crystal & symmetry & case & functional & atomic volume [Å^3/atom] \\
\hline
trigonal Na$_{2}$BePbP$_{2}$ & P3m1 & -1% (0001) biaxial strain & B1WC & 21.2 \\